Simulation summary

- Ge-terminated Si(001)-(2×1), clean apart from the reaction site, with Ge as the top atomic layer, reaction SiHCl* → Si* + HCl(g) (elimination from an adsorbed fragment; the group's Cl leaves with one of its own H atoms) bridging the two atoms of one dimer (Ge and Ge), 2.36 nm² cell: transition-state theory on RPBE//r2SCAN+rVV10 (remark: not checked against measurements; the products lie above the transition state) lg(k/s⁻¹) at 400 °C -2.1, lg(k/s⁻¹) at 600 °C 1.5, lg(k/s⁻¹) at 800 °C 3.7, lg(k/s⁻¹) at 1000 °C 5.3
- α-cristobalite SiO2(101) surface with a single-silanol density of 4.9 nm⁻², reaction OH* + MeSO3H → O3SMe* + H2O (surface group's replacement), 1.63 nm² cell: transition-state theory on rev-vdW-DF2//r2SCAN+rVV10 (remark: not checked against measurements) common logarithm of the rate constant in s⁻¹ for the adsorbed reactant to cross the barrier at 300 °C 3.4, common logarithm of the rate constant in s⁻¹ for the adsorbed reactant to cross the barrier at 400 °C 4.7
- Si(100)-(2×1), with one H on each dimer atom, etch step (*Si)2(*SiH)SiH + HF(g) + H2O(g) → (*Si)2(*SiH)SiF + H2(g) + H2O(g) (HF replacing H, with H2O as the proton's relay), 1.18 nm² cell: transition-state theory on ωB97M-V//r2SCAN+rVV10 (remark: r2SCAN+rVV10 missed its lab check on barriers) lg(k/s⁻¹) at 25 °C, reactant already adsorbed -9.9, lg(k/s⁻¹) at 250 °C, reactant already adsorbed -0.6, lg(k/s⁻¹) at 600 °C, reactant already adsorbed 4.3